Computed values

With ωB97M-V/SMD//B3LYP-D4 with no outer waters, we obtain for the aqueous equilibrium [VO(H2O)5]²⁺ + C2H3O2⁻ ⇌ [VO(C2H3O2)(H2O)4]⁺ + H2O (ligand, in any protonation state: acetate) (remark: this method missed its lab check; the method's mean absolute error on like measurements is 9.3 log units) a log10 of the stability constant at 25 °C of 12.3 and a standard Gibbs free energy of reaction at 25 °C of -70.3 kJ/mol.
Calculations on an ordered monolayer of the amine C4H11N (R-NH2 → RNH2*, R = butyl) on bare θ-TaN(0001), Ta termination (surface density 5.38 molecules per nm², 2 in each cell) with r²SCAN+rVV10 on rev-vdW-DF2 geometries (remark: not checked against measurements; the uncoated surface has a lower, rebuilt form) yield a ΔE_rxn per molecule (vs uncoated surface + gas, negative if favourable) of -1.37 eV.
Calculations on 3-atom palladium cluster on the (0001) surface of titanium (most favorable adsorption geometry found, cluster unreacted with the surface) with RPBE (remark: the same calculation in r2SCAN+rVV10 missed its lab check; the slab's magnetism may be an artefact; this method wrongly makes the bulk metal magnetic) yield an energy per atom relative to the bulk metal of -1.20 eV.
With PBEsol ΔSCF on HSE06 geometries, we obtain for an In atom (bonded to 5 O at 2.00 to 2.28 Å; 3.6 Å from the defect's centre; 2.9 Å into the amorphous In3GaZn2O8 from the interface) at N on O's site with added H (charge +5; spin moment 1 μB; 1.8 Å into the amorphous In3GaZn2O8 from the interface) in a stack of amorphous In3GaZn2O8 with an amorphous HfO2 overlayer (remark: atoms' shifts narrowly missed their lab check; one small model of the interface; includes a wider rearrangement of the stack; atoms move off their sites) an initial-state contribution to the In 3d core-level shift relative to the mean line position inside defect-free amorphous In3GaZn2O8 of 0.63 eV and a core-hole screening part of the indium 3d XPS peak shift from the mean position inside the defect-free amorphous In3GaZn2O8 layer of -0.09 eV.
With r²SCAN ΔSCF on HSE06 geometries, we obtain for a Si atom (bonded to 3 O at 1.64 to 1.65 Å and 1 Si at 2.48 Å; 1.4 Å from the defect's centre; 5.4 Å into the amorphous SiO2 from the interface at the C face (000-1) of 4H-SiC) at an O vacancy (charge 0; 4.3 Å into the amorphous SiO2 from the interface at the C face (000-1) of 4H-SiC) in a stack of nitrided 4H-SiC/SiO2 stack with (0001) and (000-1) interfaces (remark: atoms' shifts narrowly missed their lab check; one small model of the interface; the frozen core made Si's shifts 12% too large in test molecules; includes this model's interface dipole) a Si 2p core-level shift relative to the mean binding energy inside defect-free 4H-SiC of 2.08 eV.
Calculations on randomly placed Al atoms on Ni sites in Ni3Al (space group Pm-3m) (2.9 per 100 lattice sites, or 4% of the Ni sites, begun with parallel moments) with DFT-PBEsol (remark: any ferromagnetism of this host is weak, and may not be real) yield a DOS at EF of 0.89 states/(eV atom).
With G0W0@ωB97X-D3(BJ)//ωB97X-D3(BJ), we obtain for gaseous GeH2(OH) (name: dihydrido(hydroxo)germanium) (remark: not checked against measurements) a vertical ionization energy from occupied level 7 (counted from the HOMO, degenerate levels as one) of 16.1 eV, a vertical ionization energy from occupied level 8 (counted from the HOMO, degenerate levels as one) of 18.5 eV, a vertical ionization energy from occupied level 9 (counted from the HOMO, degenerate levels as one) of 18.9 eV and a vertical ionization energy from occupied level 10 (counted from the HOMO, degenerate levels as one) of 30.8 eV.
Calculations on an As_O center in m-O2Zr (O site surrounded by 4 Zr atoms averaging 2.21 Å away, m_tot(q = +5) = 0 μB, m_tot(q = +4) = 1 μB, q = +5 not in its ground-state configuration) with r²SCAN + one-dimensional multiphonon theory with HSE06 coupling (remark: it has rearranged away from the named sites; one charge is never the lowest (negative U); an unsure charge correction; the carrier changes its orbital on the way; from an extrapolated curve; other routes probably dominate; near or past the s-wave limit, so it only shows fast capture; such values missed their lab check badly, and real capture can be far faster) yield an electron capture cross-section σn at 300 K via direct multiphonon emission, defect charge q = +5 before capture of 1.3e-13 cm².
With DFT (r2SCAN), we obtain for an O atom (bonded to 2 Ga and 1 Zn; 3.19 Å from the defect) at an O vacancy (charge 0; the missing O was bonded to 3 Ga; nearest metals Ga at 1.4 Å, Ga at 1.7 Å, Ga at 2.4 Å, Ga at 3.5 Å and In at 3.6 Å) in amorphous phase of In-Ga-Zn-O with 1:4:1 cation stoichiometry (remark: such values missed their lab check; a learned potential made the glass) a ¹⁷O NMR quadrupolar coupling parameter C_Q of -5.05 MHz and a quadrupolar asymmetry parameter ηQ of 0.85.
With r²SCAN molecular dynamics, we obtain for one impact of a neutral 5 eV H atom on p(2×2)-reconstructed Si(100) (initially bare, buckled dimers) after an uptake of 13.5 F atoms nm⁻² (normal incidence, aimed 0.1 Å from the highest Si atom, on a line passing 1.30 Å from F 0.8 Å above the top and 1.50 Å from F 0.6 Å above the top, slab at 0 K, depth measured below the host's highest atom, negative above it) (remark: one trajectory, not a mean) a slab KE at t = 0.3 fs of 0.00 eV, a slab KE at t = 2.3 fs of 0.00 eV, a slab KE at t = 4.4 fs of 0.00 eV, a slab KE at t = 6.8 fs of 0.02 eV, a slab KE at t = 8.9 fs of 0.20 eV and a slab KE at t = 10.5 fs of 0.41 eV.
With ωB97M-V/SMD//B3LYP-D4, we obtain for the third intermediate in the aqueous cleavage of the Si-O bond of SiF3-OSiH3 (a cluster model of SiO2) by H3PO4 (2 further explicit waters, etchant at 1 mol/L, associative path; at this point: adduct) a Si-O Wiberg bond order (bond to the leaving group) of 0.41, an IAO net charge q(Si) of the central atom of 1.97 e and an IAO charge on the leaving O of -0.84 e.
Calculations on (001)-oriented polar orthorhombic HfO2 (space group Pca2_1) between short-circuited (110)-oriented molybdenum electrodes (8 cation planes thick, bcc Mo strained to fit the film, abrupt single-domain model, polarization counted from cubic fluorite, with 1/2 H added for each outermost cation at its top interface, polarized toward the top interface) with TASK on r²SCAN+rVV10 geometries (remark: not checked against measurements) yield a ΔΦBn (top interface, vs. stoichiometric interface) of -0.13 eV.
With RPBE//rev-vdW-DF2, we obtain for the reaction CH3CH2I* → C2H5* + I* on Mo(110) precovered with 1.7 PhEt per nm² (1.75 nm² cell, PhEt: ethylbenzene) (remark: a structure isn't fully relaxed; the search may have missed a lower arrangement of the layer; any barrier to entering the layer is left out) an ETS − E(gas-phase reactant) of 0.26 eV.
Calculations on a random atom in amorphous phase of In-Ga-Zn-O with 1:1:4 cation stoichiometry (pristine structure) with r²SCAN ΔSCF (remark: not checked against measurements; a learned potential made the glass) yield an O 1s ⟨ΔEb⟩ over the 3 sites with bonds to 1 In, 2 Ga and 1 Zn (zero at the mean O binding energy of the film without defects) of 0.29 eV, an O 1s ⟨ΔEb⟩ over the 6 sites with bonds to 1 In, 1 Ga and 1 Zn (zero at the mean O binding energy of the film without defects) of -0.08 eV, an O 1s ⟨ΔEb⟩ over the 4 sites with bonds to 1 In, 1 Ga and 2 Zn (zero at the mean O binding energy of the film without defects) of 0.17 eV and a mean Zn 2p core-level binding-energy shift over 12 sites (relative to the Zn mean in the defect-free film) of 0.00 eV.
Calculations on vacancy-mediated Na diffusion in trigonal NV2 (space group P-31m) (substituting for V, as a complex with a vacant V site) with DFT (r2SCAN) (remark: this method missed its lab check) yield a diffusion activation energy at constant vacancy concentration of 2.33 eV.
Calculations on Al-terminated θ-CuAl2(001)/O-terminated α-quartz SiO2(0001) coincidence interface with Mn on the Al site (substituting on the most compressed Al site, one solute atom per 1.08 nm², matched at 3:5 surface cells, rotated by 15°, SiO2 strained by 3.5% and -0.4%) with DFT (r2SCAN) (remark: not checked against measurements; an idealized interface, with no sites tried inside the SiO2; the partner has distorted) yield a ΔE_seg from a substitutional site in bulk CuAl2 (negative = attractive) of -0.02 eV.
With DFT (r2SCAN), we obtain for the Ge_In–Mg_In complex in bixbyite In2O3 (space group Ia-3) (charge state 0, on the In site with 6 O neighbors at 2.18 Å and the In site with 6 O neighbors at 2.13–2.23 Å) (remark: such values missed their lab check) an O 1s binding energy shift relative to defect-free bulk in the initial-state approximation (single atom 1.3 Å from the defect centre) of -0.12 eV, an O 1s binding energy shift relative to defect-free bulk in the initial-state approximation (single atom 1.4 Å from the defect centre) of -0.15 eV, an O 1s binding energy shift relative to defect-free bulk in the initial-state approximation (single atom 2.5 Å from the defect centre) of 0.21 eV, an initial-state ΔEB(O 1s) w.r.t. perfect crystal (avg. of 2 atoms at r = 2.7 Å from defect center, lower-valued of 2 site types at this r) of -0.37 eV, an initial-state chemical shift of the oxygen 1s binding energy, referenced to the perfect lattice, for the atom with the higher value of 2 distinct kinds lying 2.7 Å from the centre of the defect of 0.22 eV and an O 1s binding energy shift relative to defect-free bulk in the initial-state approximation (single atom 3.1 Å from the defect centre) of -0.37 eV.
Calculations on an added C atom (bonded to 2 Al at 2.04 to 2.05 Å, 3 Ti at 2.16 to 2.33 Å and 1 Hf at 2.60 Å; 0.5 Å outside the electrode's outer plane) at interstitial C (0.5 Å outside the electrode's outer plane) in a stack of Ti3AlC–monoclinic HfO2–Ti3AlC junction with all three layers (001)-oriented with r²SCAN ΔSCF (remark: atoms' shifts narrowly missed their lab check; one small model of the interface; the stack's own moments are left out) yield a C 1s core-electron binding energy (CEBE) from the Fermi level, with one-line calibration to experiment of 282.52 eV and a C 1s binding energy shift with respect to the average peak position within the electrode without the defect of 0.54 eV.
Calculations on the third intermediate in the aqueous cleavage of the Si-N bond of SiF3-NHBH2 (a cluster model of SiBN) by water (helped by H3PO4) (3 further explicit waters, etchant at 1 mol/L, associative path; at this point: adduct) with ωB97M-V/SMD//B3LYP-D4 yield a Si-N Wiberg bond order (bond to the leaving group) of 0.38, an IAO net charge q(Si) of the central atom of 2.04 e, an IAO charge on the leaving N of -0.83 e and a Wiberg bond order (WBO) of the new silicon–oxygen bond of 0.71.
Calculations on a Ni_Al center in monoclinic Al7BN8 (space group Cm) (chemically ordered alloy, 4b position with a first shell of 4 N at a mean radius of 1.90 Å, each μ fixed at its elemental-phase value) with r²SCAN with HSE06 band edges (remark: not checked against measurements) yield an E_form (EF at midgap) of 4.48 eV and an equilibrium charge state for a mid-gap Fermi level of -1 e.
With HSE06 on r²SCAN geometries, we obtain for an O atom (bonded to 1 In, 1 Ga and 1 Zn; 2.84 Å from the defect) at an O vacancy holding one H (charge -1; as H on metal; the missing O was bonded to 2 Ga and 1 Zn; nearest metals Ga at 1.5 Å, Ga at 1.7 Å, Zn at 2.3 Å, Ga at 3.2 Å and Ga at 3.3 Å) in amorphous phase of In-Ga-Zn-O with 1:3:2 cation stoichiometry (remark: such values missed their lab check; a learned potential made the glass; metals trap two of the electrons, and in HSE06 such forms are almost never as stable as charge +1) a ¹⁷O NMR quadrupolar coupling parameter C_Q of 5.62 MHz.
Calculations on the etch step (*Ge)SiH(OH)2 + HCl(g) → *GeH + SiHCl(OH)2(g) (HCl breaking the last Si-Ge back bond) on Ge(111), with one H on each top Ge atom (1.25 nm² cell) with HSE06-D3(BJ)//r²SCAN+rVV10 (remark: r2SCAN+rVV10 missed its lab check on barriers) yield an activation barrier relative to the adsorbed reactants of 1.27 eV, an energy of the transition state with respect to the infinitely separated reactants of 0.92 eV and a reverse barrier from the adsorbed products of 1.77 eV.
Calculations on a Hf atom (bonded to 4 I, and to 2 F of the surface) of intact adsorbed HfI4 on fluorinated monoclinic HfO2(-111), with 18.3 F per nm² (coverage 0.76 per nm²) with r²SCAN on r²SCAN+rVV10 geometries (remark: the surface is metastable, as it has a lower form; at best metastable, as a reacted form is lower; a bond of the surface opens) yield a net Bader charge of the hafnium atom in the ground state of 2.17 e, a Q_Bader of Hf (final state, incl. core-hole charge) of 1.98 e and a Bader electrons gained by the adsorbate upon core-hole creation (overestimates the charge transfer) of 0.17.
With HSE06-D3(BJ)//r²SCAN+rVV10, we obtain for the reaction N-Si(NCO)3* + NH3 → N-Si(NCO)2(NH2)* + HNCO (co-reactant's ligand exchange; following N-H* + Si(NCO)4 → N-Si(NCO)3* + HNCO; the grafted Si is bonded to one NH of the surface) on β-Si3N4(0001) functionalized with 6.0 NH2 and 6.0 NH per square nanometer (in-plane supercell area of 1.50 nm²) a calculated pre-reaction bandgap of the thin slab with surface states included of 4.52 eV, an ε_HOMO of the starting slab relative to the vacuum level of -5.53 eV and a lowest unoccupied eigenvalue of the slab prior to the step (E_vac = 0) of -1.01 eV.